[r²SCAN] Sc6Ge2SeS3 (space group C2/m, No. 12): Se 4p orbital occupancy per atom = 4.7, DOS-weighted average of E − EF over occupied Se 4p states = -4.83 eV, S 3p orbital occupancy per atom = 4.8, DOS-weighted average of E − EF over occupied S 3p states = -5.19 eV
[r²SCAN] InAlF4 (space group C2/c, No. 15): In 5s orbital occupancy per atom = 1.7, DOS-weighted average of E − E_VBM over occupied In 5s states = -1.91 eV, In 5p orbital occupancy per atom = 0.6, DOS-weighted average of E − E_VBM over occupied In 5p states = -4.33 eV, Al 3p orbital occupancy per atom = 0.5, DOS-weighted average of E − E_VBM over occupied Al 3p states = -6.86 eV
[r2SCAN+U] MgPuO4 (space group P21/c, No. 14): Pu 6d orbital occupancy per atom = 1.5, DOS-weighted average of E − E_VBM over occupied Pu 6d states = -3.85 eV, Pu 5f orbital occupancy per atom = 4.7, DOS-weighted average of E − E_VBM over occupied Pu 5f states = -2.02 eV, O 2p orbital occupancy per atom = 4.7, DOS-weighted average of E − E_VBM over occupied O 2p states = -2.77 eV
[r2SCAN+U] Ac3ZnFe2O9 (space group P-3m1, No. 164): Ac 5f orbital occupancy per atom = 0.4, DOS-weighted average of E − EF over occupied Ac 5f states = -3.47 eV, O 2p orbital occupancy per atom = 4.9, DOS-weighted average of E − EF over occupied O 2p states = -3.30 eV
[r²SCAN] Ba2Ti6O11N2 (space group Cm, No. 8): Ba 5p orbital occupancy per atom = 5.9, DOS-weighted average of E − E_VBM over occupied Ba 5p states = -11.01 eV, Ti 3d orbital occupancy per atom = 2.0, DOS-weighted average of E − E_VBM over occupied Ti 3d states = -3.31 eV, O 2p orbital occupancy per atom = 5.0, DOS-weighted average of E − E_VBM over occupied O 2p states = -2.97 eV
[r²SCAN] Hf4Fe3Cu (space group P4/mmm, No. 123): Hf 5d orbital occupancy per atom = 3.2, DOS-weighted average of E − EF over occupied Hf 5d states = -2.30 eV, Fe 3d orbital occupancy per atom = 6.9, DOS-weighted average of E − EF over occupied Fe 3d states = -1.61 eV, Cu 3d orbital occupancy per atom = 9.6, DOS-weighted average of E − EF over occupied Cu 3d states = -3.50 eV
[r2SCAN+rVV10] LiTl2YCl6 (space group P21/c, No. 14): Tl 6s orbital occupancy per atom = 2.0, DOS-weighted average of E − E_VBM over occupied Tl 6s states = -2.70 eV, Tl 6p orbital occupancy per atom = 0.7, Y 4d orbital occupancy per atom = 1.6, Cl 3p orbital occupancy per atom = 5.5, DOS-weighted average of E − E_VBM over occupied Cl 3p states = -1.69 eV
[r²SCAN] Zr5Mn4In (space group P4/mmm): Zr 4d orbital occupancy per atom = 3.3, DOS-weighted average of E − EF over occupied Zr 4d states = -1.68 eV, Mn 3d orbital occupancy per atom = 5.5, DOS-weighted average of E − EF over occupied Mn 3d states = -2.79 eV, In 5s orbital occupancy per atom = 1.1, DOS-weighted average of E − EF over occupied In 5s states = -6.06 eV
[r2SCAN+rVV10] Ba3CaTe4 (space group Cmmm, No. 65): Ba 5p orbital occupancy per atom = 6.0, DOS-weighted average of E − E_VBM over occupied Ba 5p states = -12.57 eV, Te 5s orbital occupancy per atom = 1.9, DOS-weighted average of E − E_VBM over occupied Te 5s states = -9.46 eV, Te 5p orbital occupancy per atom = 5.4, DOS-weighted average of E − E_VBM over occupied Te 5p states = -1.12 eV
[r²SCAN] Rb2Al2SnSi (space group P4mm): Rb 4p orbital occupancy per atom = 6.0, DOS-weighted average of E − EF over occupied Rb 4p states = -12.72 eV, Al 3p orbital occupancy per atom = 1.9, DOS-weighted average of E − EF over occupied Al 3p states = -4.06 eV, Sn 5s orbital occupancy per atom = 1.4, DOS-weighted average of E − EF over occupied Sn 5s states = -6.87 eV
[r²SCAN] La3Ru2Cu4 (space group C2/m, No. 12): Cu 3d orbital occupancy per atom = 9.7, DOS-weighted average of E − EF over occupied Cu 3d states = -3.21 eV
[r²SCAN] Ca2MgCu4Ga3 (space group P-4m2, No. 115): Cu 3d orbital occupancy per atom = 9.7, DOS-weighted average of E − EF over occupied Cu 3d states = -3.27 eV, Ga 4s orbital occupancy per atom = 1.5, DOS-weighted average of E − EF over occupied Ga 4s states = -6.36 eV, Ga 4p orbital occupancy per atom = 3.0, DOS-weighted average of E − EF over occupied Ga 4p states = -2.46 eV
[r²SCAN] Rh5InGa4 (space group P4/mmm, No. 123): Rh 4d orbital occupancy per atom = 8.4, DOS-weighted average of E − EF over occupied Rh 4d states = -2.94 eV, In 5s orbital occupancy per atom = 0.9, DOS-weighted average of E − EF over occupied In 5s states = -7.07 eV, In 5p orbital occupancy per atom = 2.0, DOS-weighted average of E − EF over occupied In 5p states = -4.26 eV
[r²SCAN] Pb2TmSbO6 (space group C2/m): Pb 6s orbital occupancy per atom = 1.9, DOS-weighted average of E − E_VBM over occupied Pb 6s states = -5.66 eV, Pb 6p orbital occupancy per atom = 0.9, DOS-weighted average of E − E_VBM over occupied Pb 6p states = -2.95 eV, Tm 5d orbital occupancy per atom = 1.3, DOS-weighted average of E − E_VBM over occupied Tm 5d states = -3.59 eV
[r²SCAN] Sc2Hf2N3 (space group C2/m, No. 12): Sc 3d orbital occupancy per atom = 1.7, DOS-weighted average of E − EF over occupied Sc 3d states = -2.77 eV, Hf 5d orbital occupancy per atom = 2.5, DOS-weighted average of E − EF over occupied Hf 5d states = -3.71 eV, N 2p orbital occupancy per atom = 4.1, DOS-weighted average of E − EF over occupied N 2p states = -5.09 eV
[r²SCAN] Y2PtAu3Al4 (space group P-4m2): Y 4d orbital occupancy per atom = 2.0, DOS-weighted average of E − EF over occupied Y 4d states = -2.36 eV, Pt 5d orbital occupancy per atom = 9.1, DOS-weighted average of E − EF over occupied Pt 5d states = -3.67 eV, Au 5d orbital occupancy per atom = 9.5, DOS-weighted average of E − EF over occupied Au 5d states = -5.78 eV